Computed values

When a (11-20)-oriented Co3Fe2Ga surface (P-3m1) is calculated with r2SCAN meta-GGA, the E_vac − EF is 4.8 eV.

When a (010)-oriented CaN3SiTi3V surface (Cmcm) is calculated with r2SCAN meta-GGA, the E_vac − EF is 2.5 eV.

We ran r2SCAN meta-GGA on a (10-1)-oriented N5Ti6 surface (C2/m) and found that its E_vac − EF is 3.0 eV.

When a (01-13)-oriented Te2TiTl surface (P-3m1) is calculated with r2SCAN meta-GGA, the E_vac − EF is 4.1 eV.